Computed values

| Crystal | Symmetry | Case | Method | Remark | Result |
|---|---|---|---|---|---|
| AgCuHgSnS$_{4}$ | I$\bar{4}$ | point defect Mn$_\text{Cu}$, 1 out of 8 | r²SCAN+rVV10 | doubtful: the moment doesn't fit the electron count, so bands are partly filled on this k-mesh | total magnetic moment per cell 4.75 Bohr magnetons; maximum local spin moment 4.269 Bohr magnetons |
| BaLa$_{2}$S$_{4}$ | Cmcm | neutral point defect F$_\text{i}$, supercell size: 28 atoms | DFT-PBEsol | doubtful: the moment doesn't fit the electron count, so bands are partly filled on this k-mesh | total magnetic moment per cell 0.518 Bohr magnetons; maximum local spin moment 0.086 Bohr magnetons |
| TiSn$_{2}$S$_{2}$Se$_{4}$ | P$\bar{3}$m1 | point defect Cl$_\text{Se}$ (next to 3 Ti), 1 out of 16 | B3LYP | doubtful | total magnetic moment per cell 0.500 Bohr magnetons; maximum local spin moment 0.170 Bohr magnetons |
| CeNiAs | P$\bar{6}$m2 | point defect Si$_\text{As}$, 1 out of 8 | DFT-PBEsol | - | total magnetic moment per cell 4.631 Bohr magnetons; maximum local spin moment 0.503 Bohr magnetons; electronic density of states near the Fermi level (within about 0.4 eV) 2.526 states/eV per atom; spin polarisation in the vicinity of the Fermi level 40.46 % |
| TeOSe | P2$_{1}$/m | point defect Sb$_\text{Se}$, 1 out of 8 | optB88-vdW | - | total magnetic moment per cell 0.998 Bohr magnetons; maximum local spin moment 0.246 Bohr magnetons |
| ScSbNi2O6 | R3 | Ge substituting for Ni (site 2 of 2), 1 in 8 | DFT-PBEsol | - | total magnetic moment per cell 2 Bohr magnetons; maximum local spin moment 1.419 Bohr magnetons |
| RuAgCuO$_{4}$ | Imma | neutral point defect V$_\text{Ag}$, supercell size: 28 atoms | DFT-HSE06 | doubtful | total magnetic moment per cell 8.999 Bohr magnetons; maximum local spin moment 2.054 Bohr magnetons |
| RbNbAsO5Cl | P4/nmm | neutral Rb vacancy, 36-atom cell | HLE17 | - | total magnetic moment per cell 0.996 Bohr magnetons; maximum local spin moment 0.181 Bohr magnetons |
| beta-Y2Si2O7 | C2/m | B substituting for Si, 1 in 6 | PBEsol+SOC | - | total magnetic moment per cell 1 Bohr magnetons; maximum local spin moment 0.529 Bohr magnetons; magnitude of the largest atomic orbital magnetic moment 0.003 Bohr magnetons |
| MgVO3 | Cmcm | C substituting for O (4-fold site), 1 in 18 | DFT-r2SCAN | - | total magnetic moment per cell 4 Bohr magnetons; maximum local spin moment 0.788 Bohr magnetons |
| vanadium oxydifluoride | Cc | point defect Al$_\text{V}$, 1 out of 8 | DFT-PBEsol | - | total magnetic moment per cell 6 Bohr magnetons; maximum local spin moment 0.749 Bohr magnetons |
| Cs₂ThH₂S₄ | P1̄, no. 2 | Br atom occupying a S lattice site (next to 2 Th), site fraction 1/16 | DFT-r2SCAN | doubtful | total magnetic moment per cell 0.168 Bohr magnetons; maximum local spin moment 0.038 Bohr magnetons |
| Zr$_{3}$CrSe$_{6}$ | R$\bar{3}$ | point defect Hf$_\text{Zr}$ (site 2 of 2), 1 out of 9 | DFT-HSE06 | - | total magnetic moment per cell 13.28 Bohr magnetons; maximum local spin moment 3.921 Bohr magnetons |
| rutile titanium dioxide | P4$_{2}$/mnm | point defect Co$_\text{Ti}$, 1 out of 16 | LDA+U | - | total magnetic moment per cell 4.995 Bohr magnetons; maximum local spin moment 3.099 Bohr magnetons |
| BeSnPAs | I2$_{1}$2$_{1}$2$_{1}$ | point defect Nb$_\text{Sn}$, 1 out of 8 | r²SCAN+D3(BJ)-ATM | - | total magnetic moment per cell 1 Bohr magnetons; maximum local spin moment 0.609 Bohr magnetons |
| hafnium germanate | I4$_{1}$/amd | point defect Ga$_\text{Ge}$, 1 out of 8 | DFT-PBEsol | - | total magnetic moment per cell 1 Bohr magnetons; maximum local spin moment 0.109 Bohr magnetons |
| lithium hexafluoroplatinate(IV) | P4$_{2}$/mnm | neutral point defect V$_\text{Pt}$, supercell size: 36 atoms | DFT-r2SCAN | - | total magnetic moment per cell 4 Bohr magnetons; maximum local spin moment 0.498 Bohr magnetons |
| Ba$_{5}$Ta$_{4}$O$_{15}$ | P$\bar{3}$m1 | point defect Na$_\text{Ta}$ (3-fold site), 1 out of 4 | SCAN | - | total magnetic moment per cell 4 Bohr magnetons; maximum local spin moment 0.946 Bohr magnetons |
| MgVO$_{2}$ | I4$_{1}$/amd | point defect Na$_\text{Mg}$, 1 out of 8 | HLE17 | doubtful: the moment doesn't fit the electron count, so bands are partly filled on this k-mesh | total magnetic moment per cell 9.374 Bohr magnetons; maximum local spin moment 2.697 Bohr magnetons |
| La$_{2}$Se$_{2}$HF | P$\bar{6}$m2 | neutral point defect V$_\text{La}$ (next to 3 F), supercell size: 24 atoms | DFT-PBEsol | doubtful: the moment doesn't fit the electron count, so bands are partly filled on this k-mesh | total magnetic moment per cell 0.554 Bohr magnetons; maximum local spin moment 0.053 Bohr magnetons |
| α-zinc orthovanadate | - | point defect Fe$_\text{Zn}$ (site 1 of 2), 1 out of 6 | mTASK | - | total magnetic moment per cell 4 Bohr magnetons; maximum local spin moment 3.757 Bohr magnetons |
| zinc indium selenide | P$\bar{4}$2m | neutral point defect V$_\text{Zn}$, supercell size: 28 atoms | r²SCAN+D3(BJ)-ATM | - | total magnetic moment per cell 2 Bohr magnetons; maximum local spin moment 0.345 Bohr magnetons |
| keatite (silica) | - | point defect As$_\text{Si}$ (site 1 of 2), 1 out of 12 | DFT-r2SCAN | - | total magnetic moment per cell 1 Bohr magnetons; maximum local spin moment 0.231 Bohr magnetons |
| orthorhombic MgSiN2 | Pna21 | Sb substituting for Mg, 25% Sb | DFT (LDA) | doubtful: the moment doesn't fit the electron count, so bands are partly filled on this k-mesh | total magnetic moment per cell 0.879 Bohr magnetons; maximum local spin moment 0.576 Bohr magnetons |